According to DFT (PBEsol), orthorhombic Ti2PtPdSi2 (titanium platinum palladium silicide) in Pmn21, orthorhombic (remark: doubtful: it includes the strain energy of another functional's geometry) has an enthalpy of formation of -1.01 eV per atom.